Computed values

At the RPBE-D3//r²SCAN+rVV10 level, H2O2 adsorbed on amorphous SiO2 with 4.1 OH per nm² (coverage 0.69 per nm², intact) (remark: the same calculation in r2SCAN+rVV10 missed its lab check; one small patch, and a learned potential made the glass; the surface is metastable, as it has a lower form) shows an adsorption energy (negative if bound) of -0.67 eV.

According to rev-vdW-DF2, the reaction Al(C<sub>2</sub>H<sub>5</sub>)<sub>3</sub>Cl* + ScCl<sub>2</sub>* → Al(C<sub>2</sub>H<sub>5</sub>)<sub>2</sub>Cl* + Sc(C<sub>2</sub>H<sub>5</sub>)Cl<sub>2</sub>* on the Al/Sc-terminated Al<sub>3</sub>Sc(111) surface (remark: the saddle is only one stage's, and another may be higher; DFT didn't follow the whole path) has a Al-C distance in the transition state (breaking bond) of 3.03 Å, a C-Sc distance in the transition state (forming bond) of 2.29 Å, a magnitude of the transition state's imaginary frequency (rigid slab) of 53 cm-1, a net Bader charge on the adsorbate in the transition state of -0.63 e and a zero-point correction to the forward barrier of -0.03 eV.

At the DFT (r2SCAN) level, the inversion domain boundary of the type IDB* on (10-10) in InN (space group P63mc) (under 3% compressive strain along the plane's normal, counting the work against that constant stress) shows an expansion normal to the fault of 0.053 Å.

At the optB88-vdW//rev-vdW-DF2 level, SiI<sub>4</sub> on tetragonal MoSi<sub>2</sub>(112) with Si termination (remark: the same calculation in rev-vdW-DF2 missed its lab check on binding energies; an adsorbate has partly split; some starts fell apart, so it may be short-lived) shows a harmonic free energy of adsorption at 10 Pa (200 °C) of -0.92 eV, a harmonic free energy of adsorption at 10 Pa (300 °C) of -0.67 eV and a harmonic free energy of adsorption at 10 Pa (400 °C) of -0.42 eV.

At the ωB97M-V/SMD//B3LYP-D4 with no outer waters level, aqueous [Pt(NH3)(H2O)3]²⁺ (square planar, singlet) shows a Wiberg bond order from Pt to ammonia of 0.53, a lowest Wiberg bond order from Pt to water of 0.30 and a highest Wiberg bond order from Pt to water of 0.37.

According to DFT (r2SCAN), the coherent (111) twin boundary in InSb (space group F-43m) (rotation-type twin, biaxially compressed by 2% in the fault plane, boundary-to-boundary separation 34 Å) (remark: not checked against measurements; a shift away from the gap comes only from the repetition) has a calculated band gap narrowing of -0.003 eV, a valence band edge relative to the perfect crystal's of 0.007 eV and a conduction band edge relative to the perfect crystal's of 0.010 eV.

At the r²SCAN+rVV10 level, pseudomorphic V on monolayer h-BN shows a lower principal misfit strain (positive if stretched) (against its own bcc (110)) of -16.0 %, a higher principal misfit strain (positive if stretched) (against its own bcc (110)) of 2.9 % and a biaxial misfit strain (positive if stretched) (against fcc (111) at the same volume per atom) of -5.7 %.

According to PBEsol on rescaled r²SCAN geometries, (111) cleavage through a layer of substitutional Au on Cu sites in Cu (space group Fm-3m) (Au areal density 4.52 nm⁻², i.e. 1 per 4 in-plane primitive cells, uncharged cell, interlayer spacing 2.06 Å at the cut) (remark: the same calculation in r2SCAN missed its lab check) has a change in the relaxed work of separation per Au atom (its segregation energy from the crystal to the new surface, negative if it embrittles) of -0.55 eV and a relative change in the relaxed work of separation (from the pure crystal's) of -12.2 %.